Within HSE06, a (100) slab of PdAg$_{3}$ [No. 59] (slab thickness = 11.6 Å) is found to have a density of electronic states g(E) within roughly 0.2 eV on either side of the Fermi level of 0.208 states/eV per atom.
Within PBEsol+U, the (001) surface of NaCuF3 [Pnma] (5.4 Å film) (remark: doubtful: the run may have ended in a false, metastable or unconverged electronic or spin state) is found to have a maximum local spin moment of 0.000 μ_B.
Within r2SCAN, the $\mathrm{La_{Ba}}$ defect (site 1 of 2) in 4H-BaCrO$_{3}$ [No. 194] (1-in-8 replacement) (remark: not the ground state) is found to have a cell length a of 5.627 Å, a lattice parameter c of 9.259 Å, an avg. dopant–NN distance (12 neighbors) of 2.881 Å and a ΔV$_{atom}$/V$_{atom}$ of -0.729 %.
Within r2SCAN, Ru substituting for Pt in RhPtNiGa [F-43m] (1 in 8) is found to have a density of electronic states g(E) within roughly 0.4 eV on either side of the Fermi level of 0.735 states/eV per atom, a spin polarisation of the electronic states near the Fermi level of -63.42 %, a total spin moment per cell of 11 μ_B and a maximum local spin moment of 0.998 μ_B.
Si substituting for Ge (9-fold site) in Ca5Ge3H [Fmmm] (1 in 12) was studied in r²SCAN+SOC (remark: doubtful: it includes the strain energy of another functional's geometry), where its substitutional energy equals 0.42 eV.
An isolated sheet of CrPO$_{5}$ was studied in HSE12s, where its computed largest energy gap near the Fermi level equals 4.150 eV, its computed E$_{gap}$ (HOMO-LUMO) equals 4.150 eV and its maximum local spin moment equals 1.067 μ_B.
Within HSE06, the $\mathrm{W_{Ru}}$ defect in orthorhombic RuB$_{2}$ (1-in-8 replacement) is found to have a density of electronic states g(E) within roughly 0.4 eV on either side of the Fermi level of 0.136 states/eV per atom.
A (110) slab of MnFe$_{4}$PtNi$_{4}$ [No. 99] (slab thickness = 3.6 Å) was studied in PBEsol, where its ⟨d$_{NN}$⟩ equals 2.414 Å, its slab thickness between the outermost nuclei equals 2.177 Å and its minimum nearest-neighbour distance equals 2.381 Å.
Nb$_{12}$Al$_{13}$Co [No. 10] (two solute atoms far from each other) was studied in r2SCAN, where its density of electronic states g(E) within roughly 0.4 eV on either side of the Fermi level equals 0.541 states/eV per atom.
Within PBEsol, Mg2Au3Ag3 [Immm] is found to have a density of electronic states g(E) within roughly 0.2 eV on either side of the Fermi level of 0.290 states/eV per atom.
Within r2SCAN, a (010) slab of YTaIr$_{2}$Sb$_{2}$ [No. 31] (slab thickness = 9.0 Å) is found to have a surface formation energy of 1.37 J/m².
The (100) surface of CsGeTaS5 [P-1] (13.2 Å film) was studied in r²SCAN+D3(BJ)-ATM+SOC (remark: doubtful: it includes the strain energy of another functional's geometry), where its surface formation energy equals 0.30 J/m².
Within PBEsol, PtNiAl$_{2}$ [No. 225] is found to have an elastic constant C$_{44}$ of 102.0 GPa and an isotropic Poisson ratio (VRH) of 0.382.
Within HSE06, Li substituting for Ga (site 4 of 4) in Ga7Al3 [P-1] (1 in 28) (remark: doubtful: the cells may differ in a second way, such as a distortion that only some of them made, so their differences needn't come from the stated change) is found to have a density of electronic states g(E) within roughly 0.4 eV on either side of the Fermi level of 0.314 states/eV per atom.
Within PET-OMat-S (machine-learned potential), a (110) slab of MnRu$_{5}$Al$_{4}$ [No. 123] (slab thickness = 8.4 Å) is found to have a surface formation energy of 2.18 J/m².
Zn substituting for Ti in Ti3Al [P63/mmc] (1 in 18) was studied in HSE06 (remark: doubtful: it includes the strain energy of another functional's geometry), where its substitutional energy equals 0.35 eV.
Within r2SCAN, zircon ScVO$_{4}$ is found to have an effective mass of electrons of 1.11 m_e.
A slab cut parallel to the (110) plane of MgNi$_{2}$Ga (approximately 8 Å thick, with Sn on the outermost Ga sites) was studied in r2SCAN, where its electron work function equals 4.13 eV.
CrRh$_{5}$ [No. 38] was studied in r2SCAN, where its average volume per atom equals 13.3 A^3/atom.
Within rev-vdW-DF2, the neutral $\mathrm{Pd_{Sb}}$ defect (8-fold site) in CePdSb$_{2}$ [No. 129] (32-atom supercell, elemental reference states) (remark: doubtful: it includes the strain energy of another functional's geometry) is found to have a formation enthalpy of 0.39 eV.
A (10$\bar{1}$0) slab of SnHgS$_{2}$ [No. 164] (slab thickness = 12.6 Å) was studied in HSE06, where its EA equals 4.95 eV.
The (010) surface of Cu2NiO3 [Pmmn] (4.7 Å film) was studied in HSE06 (remark: not the ground state; doubtful: it includes the strain energy of another functional's geometry), where its surface formation energy equals 1.64 J/m².
Within HSE06, the (110) surface of Fr2Se [Fm-3m] (8.9 Å film) is found to have an EA of 1.72 eV.
Within BEEF-vdW, LaCu4In [Cmmm] is found to have a density of electronic states g(E) within roughly 0.4 eV on either side of the Fermi level of 0.541 states/eV per atom.
Within SevenNet-0 (machine-learned potential), AgCu$_{5}$Zn$_{4}$ [No. 123] (remark: without LO-TO splitting) is found to have a highest-frequency Γ mode without LO–TO splitting of 181 1/cm.
Within EAM (force field), the (001) surface of Fe3Co2 [I4/mmm] (14.1 Å film) is found to have a surface formation energy of 1.81 J/m².
HfZrTaTe$_{4}$Se$_{2}$ [No. 8] was studied in HSE06+D3(BJ), where its computed electronic band gap equals 0.00 eV.
AuAlS$_{2}$ [No. 13] was studied in PBEsol, where its m$_{h}$* (harmonic average over directions) equals 0.332 m_e, its Hill shear modulus equals 36.33 GPa, its Hill-averaged Young's modulus equals 95.45 GPa, its isotropic Poisson ratio (VRH) equals 0.314 and its polycrystalline longitudinal elastic wave velocity v$_{l}$ equals 4.541 km/s.
Within HSE06, the $\mathrm{Ge_{Al}}$ defect (site 4 of 4) in In$_{2}$Al$_{4}$N$_{3}$P$_{3}$ [No. 156] (1-in-12 replacement) is found to have a computed E$_{gap}$ (HOMO-LUMO) of 0.000 eV.
Within PBEsol, GaAlPSb [No. 8] (remark: doubtful: the gap is so narrow that the bands may be inverted) is found to have an effective mass of electrons of 0.21 m_e.
Within r²SCAN+D3(BJ), a (010) slab of Y$_{6}$Au$_{5}$Sn [No. 65] (slab thickness = 22.8 Å) is found to have a density of electronic states g(E) within roughly 0.2 eV on either side of the Fermi level of 0.568 states/eV per atom.
Within r2SCAN, the $\mathrm{Rb_{Sr}}$ defect in SrGe$_{2}$O$_{5}$ [No. 15] (1-in-4 replacement) is found to have a computed largest energy gap near the Fermi level of 2.323 eV and a computed E$_{gap}$ (HOMO-LUMO) of 0.518 eV.